Computed values

When Ag7Cu3 in P4mm is calculated with PET-OMAD-S (machine-learned potential), the C44 is 64.10 GPa, the Poisson's ratio (Hill) is 0.363, the vL (polycrystal) is 4.084 km/s, the isotropic aggregate VS is 1.894 km/s and the θD from the mean sound velocity is 257.3 K.
We ran DFT-PBEsol on an aluminum dopant on a boron site in Sc2Rh4Pt2B in I4/mmm (1/4 substitution) and found that its substitution energy E_sub is 2.52 eV.
When NbPd8 in I4/mmm is calculated with TM, the mean density of states in a window of roughly ±0.2 eV centred on EF is 0.804 states/eV per atom.
We ran DFT-HSE06 on a vanadium dopant on a lead site in CaPbF6 in Fm-3m (1/4 substitution) and found that its calculated highest occupied to lowest unoccupied eigenvalue gap is 3.142 eV, its net magnetic moment of the simulation cell (spin only) is 1 Bohr magnetons and its largest local magnetic moment (spin contribution) is 0.962 Bohr magnetons.
We ran DFT-r2SCAN on a copper dopant on a zinc site (site 4 of 4) in Hg2Zn4STe5 in P1 (1/12 substitution) and found that its lattice constant a is 4.331 angstrom, its b is 8.691 angstrom, its cell parameter along the c axis is 9.703 angstrom, its average nearest-neighbor distance at the doped site is 2.264 angstrom and its change in average atomic volume is -0.913 %.
When SrCa5Ag6 in P2/m is calculated with BEEF-vdW, the mean density of states in a window of roughly ±0.4 eV centred on EF is 0.693 states/eV per atom.
When a freestanding sheet of ZrVTe4 in P2/m (2 ML) is calculated with DFT (LDA), the largest local magnetic moment (spin contribution) is 1.273 Bohr magnetons.
When a nitrogen dopant on an oxygen site (site 4 of 4) in Sc2TaNbO8 in C2 (1/32 substitution) is calculated with r2SCAN+D3(BJ)-ATM, the net magnetic moment of the simulation cell (spin only) is 1 Bohr magnetons and the largest local magnetic moment (spin contribution) is 0.642 Bohr magnetons.
We ran PBEsol+DMFT on CrNi3S4 in P-43m and found that its largest screened d-shell local moment in the paramagnetic phase is 0.219 Bohr magnetons and its max. d-shell μ_inst is 1.926 Bohr magnetons.
We ran rVV10 on a beryllium dopant on a bismuth site in rhombohedral Bi2Se3 in R-3m (1/14 substitution) and found that its substitution energy E_sub is 0.79 eV.
We ran DFT-r2SCAN on Hf substituting for Nb in NbNi2 in Fd-3m (1 in 8) (remark: doubtful) and found that its net magnetic moment of the simulation cell (spin only) is 10.4 Bohr magnetons.
When Sc5PdGa4 in P4/mmm is calculated with DFT-PBEsol (remark: without LO-TO splitting), the highest optical phonon frequency at Γ is 261 cm⁻¹.